Computed values

EAM (force field) gives the (0001) surface of D019 PtCo$_3$ (6.1 Å thick) a surface energy γ of 2.31 J m-2.

vdW-DF3-opt1 predicts that the (001) surface of alpha-Cu$_2$BaS$_2$ (20.4 Å thick) (remark: doubtful: it includes the strain energy of another functional's geometry) has a surface energy γ of 0.81 J m-2.